| compound | system | functional | remark | wavenumber of the soft transverse optical phonon polarised along b [cm^-1] |
|---|---|---|---|---|
| Nd-doped rutile TiO$_2$ with 2 Nd replacing Ti and 1 O vacancy per 12 formula units | most stable ordering identified (P1), optimized at zero stress, undistorted rutile axes labeled so that a ≤ b | LDA | the same calculation in r2SCAN+rVV10 missed its lab check; the rutile cell is partly reconstructed; the rutile cell can't hold a distortion that may lower it; the cell is polar, so this may be a frozen ferroelectric's response; undoped rutile TiO2 comes out much too soft | 211 |